{"formula": "monoclinic CoAuNa2O4", "sg": "Pm", "xc": "DFT-PBEsol", "shortest center-to-vertex distance in the Na coordination polyhedron [Å]": 2.319, "distance from Na to its farthest first-shell neighbor [Å]": 2.589}
{"formula": "monoclinic Na3Rb2Br5", "sg": "C2/m", "xc": "DFT-r2SCAN", "shortest center-to-vertex distance in the Na coordination polyhedron [Å]": 2.842, "distance from Na to its farthest first-shell neighbor [Å]": 3.060}